DFT results

| formula | space group | case | functional | remark | result |
|---|---|---|---|---|---|
| Si(100)-(2×1) with one OH and one H coadsorbed on each dimer in a non-alternating arrangement along the row | - | Al atom (in AlCl; bonded to Cl, and to 2 O of the surface) of the adsorbed product of the step O-H* + O-AlCl2* → (O)2AlCl* + HCl (earlier: AlCl3 monomer binds at O-H and loses Cl as HCl), 0.85 nm⁻² coverage | r2SCAN+rVV10 | the product may have lower forms | bond length Al-Cl 2.07 Å; shortest bond length Al-O (to the surface) 1.69 Å; longest bond length Al-O (to the surface) 1.70 Å; height above the adsorbate-free surface's top heavy atom 0.7 Å |
| ZrHfO4 | Pc | interstitial nitrogen atom (N_i), polar orthorhombic phase, Hf and Zr in alternate (001) planes, charge -2, spin 1/2, about C1 symmetry, nucleus: Hf with 8 O at 2.06 to 2.34 Å, 4.07 Å from the atom with the most spin | HSE06 hybrid DFT | this charge is never the stable one; the isotropic part lacks core polarization | isotropic ¹⁷⁷Hf hyperfine coupling a 30.0 MHz; axial ¹⁷⁷Hf hyperfine coupling b (A∥ = a + 2b) 3.87 MHz |
| Ca/Hf co-substituted wurtzite GaN with cation-site fractions of 25% Ca and 25% Hf | - | no applied stress, one SQS realization with cell contents Ga24Ca12Hf12N48, uniformly poled (one domain) | r2SCAN+rVV10 | - | clamped-ion piezoelectric constant e33 -0.70 C/m²; internal-strain part of the piezoelectric constant e33 2.69 C/m²; clamped-ion elastic constant C33 318 GPa |
| gas-phase dissociative electron attachment e⁻ + APTES → CH3CH2OSi(CH2CH2CH2)(OCH2CH3)2⁻ (rearranged) + NH2 | - | parent molecule: (3-aminopropyl)triethoxysilane | B2GP-PLYP-D3(BJ)//ωB97X-D3(BJ) | not checked against measurements | thermochemical threshold energy at 0 K 2.41 eV |